Simulation summary

- Pt₄Ge₃Si in Pm: r²SCAN electrons per atom (filled shells, Pt 5d) 8.9, band centre from the Fermi level (filled shells, Pt 5d) -4.56 eV, electrons per atom (filled shells, Ge 4s) 1.5, band centre from the Fermi level (filled shells, Ge 4s) -9.56 eV, electrons per atom (filled shells, Ge 4p) 2.7, band centre from the Fermi level (filled shells, Ge 4p) -4.82 eV
- V3CrIr4 in Cmmm: r²SCAN+SOC magnetic anisotropy constant 0.50 MJ/m³, magnetic anisotropy energy 0.086 meV per magnetic atom